1. MgCd4HgTe6 [Cm], P substituting for Te (site 1 of 6), 1 in 18: MACE-MPA-0 (machine-learned potential) substitution energy 0.90 eV
2. Ag1 Sb4 Sn5 [Fmmm], indium replacing tin (In_Sn) (next to 1 Ag and 5 Sb), 1 out of 15: LDA (remark: doubtful: it includes the strain energy of another functional's geometry) substitution energy -0.08 eV
3. Ge1 Hf3 [P1], silicon replacing germanium (Si_Ge), 1 out of 8: PBEsol substitution energy -0.14 eV
4. B2 Mn2 Y1 [I4/mmm], aluminum replacing boron (Al_B), 1 out of 10: PBEsol substitution energy 1.67 eV
5. Cu3SbSe4 [I-42m], Re substituting for Sb, 1 in 4: r2SCAN substitution energy 0.97 eV
6. α-NbPt3, gold replacing platinum (Au_Pt) (site 2 of 2), 1 out of 24: r2SCAN+SOC (remark: doubtful: it includes the strain energy of another functional's geometry) substitution energy 0.74 eV
7. ordered KTa0.5Nb0.5O3 [Cm], zirconium replacing niobium (Zr_Nb), 1 out of 4: N12 (remark: doubtful: it includes the strain energy of another functional's geometry) substitution energy 0.35 eV
8. S4 Te2 W3 [Cm], bismuth replacing tellurium (Bi_Te) (site 1 of 2), 1 out of 6: HSE06+D3(BJ) (remark: doubtful: the cell isn't fully relaxed) substitution energy 1.62 eV
9. Ba1 Cu6 Se1 Te6 [P2], bismuth replacing tellurium (Bi_Te) (site 2 of 4), 1 out of 12: HSE06 (remark: doubtful: it includes the strain energy of another functional's geometry) substitution energy 1.25 eV
10. Al1 C1 Ti3 [R-3m], selenium replacing carbon (Se_C), 1 out of 7: PET-OMat-S (machine-learned potential) substitution energy 2.69 eV
11. Ag2 Al7 La2 Sr1 [C2/m], cadmium replacing silver (Cd_Ag), 1 out of 6: PET-MAD-S 1.6 (machine-learned potential) substitution energy 0.30 eV
12. Ba1 Rh2 Zn2 [I4/mmm], lanthanum replacing barium (La_Ba), 1 out of 5: HSE06 substitution energy -1.46 eV
13. Ca3PtPd2Ni6 [C2/m], Co substituting for Ni, 1 in 18: PET-OMat-S (machine-learned potential) substitution energy 0.50 eV
14. Pd1 Ti2 Zn1 [F-43m], manganese replacing titanium (Mn_Ti) (next to 4 Pd and 4 Ti), 1 out of 16: r2SCAN substitution energy 0.24 eV
15. orthorhombic SiSe2, molybdenum replacing silicon (Mo_Si), 1 out of 12: r2SCAN (remark: doubtful: it includes the strain energy of another functional's geometry) substitution energy 1.68 eV
16. Co1 H6 K2 O8 P2 [C2/m], sulfur replacing oxygen (S_O) (2-fold site), 1 out of 16: GAM (remark: doubtful: it includes the strain energy of another functional's geometry) substitution energy 2.76 eV
17. Cr6 Ga1 Ge1 [Pm-3], zinc replacing gallium (Zn_Ga), 1 out of 4: PET-MAD-S 1.6 (machine-learned potential) substitution energy 0.68 eV
18. Te2 V1 [P-3m1], tin replacing vanadium (Sn_V), 1 out of 9: HSE06 (remark: doubtful: it includes the strain energy of another functional's geometry) substitution energy 1.69 eV
19. Al7 Au2 Sr3 [C2/m], tin replacing aluminum (Sn_Al) (7-fold site), 1 out of 21: r2SCAN substitution energy -0.10 eV
20. ordered TaAs0.4P0.6 [P-6m2], boron replacing phosphorus (B_P) (site 2 of 2), 1 out of 9: PET-OMat-S (machine-learned potential) substitution energy 2.01 eV
21. cubic Laves phase NbCr2, antimony replacing niobium (Sb_Nb), 1 out of 8: HSE06 (remark: doubtful: it includes the strain energy of another functional's geometry) substitution energy -0.10 eV
22. ε-FeSi [P213], scandium replacing iron (Sc_Fe), 1 out of 32: PBEsol (remark: doubtful) substitution energy 1.28 eV
23. Al1 La1 Ni1 [P21/c], tin replacing aluminum (Sn_Al), 1 out of 8: PBEsol substitution energy -0.47 eV
24. zircon-type ScVO4, sulfur replacing oxygen (S_O), 1 out of 24: r2SCAN substitution energy 4.10 eV
25. Ag1 Ti2 [I4/mmm], indium replacing titanium (In_Ti), 1 out of 18: LDA (remark: doubtful: it includes the strain energy of another functional's geometry) substitution energy -0.09 eV
26. Cu2 La2 O5 [Pbam], tungsten replacing lanthanum (W_La), 1 out of 8: PET-MAD-S 1.6 (machine-learned potential) substitution energy 4.37 eV
27. stannite Cu2ZnGeSe4, gallium replacing copper (Ga_Cu), 1 out of 8: r2SCAN substitution energy 0.77 eV
28. Ag1 Br6 Fr2 Mo1 [Fm-3m], cesium replacing francium (Cs_Fr), 1 out of 8: PBEsol substitution energy -0.15 eV
29. C1 Si10 Sn1 [Pm], aluminum replacing silicon (Al_Si) (site 10 of 10), 1 out of 40: PBEsol substitution energy 0.89 eV
30. 1T-HfTe2 [P-3m1], gallium replacing hafnium (Ga_Hf), 1 out of 9: rVV10 substitution energy 2.43 eV
31. lithium niobite (LiNbO2), arsenic replacing oxygen (As_O), 1 out of 16: vdW-DF (remark: doubtful: it includes the strain energy of another functional's geometry) substitution energy 7.41 eV
32. Al4 Hf1 Ni2 Zn1 [I4/mmm], tungsten replacing hafnium (W_Hf), 1 out of 4: PET-OMat-S (machine-learned potential) substitution energy 1.49 eV